HISS run on ReMoPSb3 (Cm) finished: calculated bandgap = 0.0 eV
HISS run on tetragonal Pt₃ReSi₄Y₂ (P4̄m2, no. 115), +4.5% biaxial strain in the (001) plane finished: calculated bandgap = 0.0 eV
CHGNet 0.3.0 (machine-learned potential) run on orthorhombic Ga₂GeIn₂Se₆Sn (Amm2, no. 38), +1.5% biaxial strain in the (001) plane finished: strain energy = 2.436 meV/atom, average in-plane stress (tensile positive) = 0.902 GPa
r2SCAN meta-GGA run on tetragonal Au₂Gd₂In (P4/mbm, no. 127) (remark: doubtful) finished: spin polarization near EF = -16.35 %
PET-OMat-S (machine-learned potential) run on W2Ir3Co3 (P-6m2) finished: single-crystal elastic constant C44 = 139.3 GPa, ν_VRH = 0.270, longitudinal wave speed cL in a polycrystal = 5.436 km/s, transverse elastic wave velocity in the polycrystal = 3.050 km/s, Debye characteristic temperature from elastic data = 425.5 K
DFT (PBEsol) run on trigonal C₅MoSi₂Ti₂ (P3m1, no. 156), P3m1 order with 12% unlike pairs finished: average volume per atom = 12 Å3/atom
MACE-MPA-0 (machine-learned potential) run on orthorhombic CoCu₄Ni₃ (Cmm2, no. 35) (remark: without LO-TO splitting) finished: ω_max(Γ) = 259 cm-1
MACE-MPA-0 (machine-learned potential) run on tetragonal BaCrS₂ (P4/nmm, no. 129), -3% biaxial strain in the (001) plane finished: strain energy = 18.68 meV/atom, average in-plane stress (tensile positive) = -4.285 GPa